DFT results

Pt2W (Immm, no. 71), (110) single crystal, transport along [1-11], fully diffuse surface scattering (p = 0) by r2SCAN + a Boltzmann size-effect model (remark: not checked against measurements; its bulk resistivity comes from a calculation that missed its lab check) -> electrical resistivity as a 5 nm thin film at 295 K 53.4 μΩ cm, electrical resistivity as a 10 nm thin film at 295 K 43.1 μΩ cm, electrical resistivity as a 20 nm thin film at 295 K 37.6 μΩ cm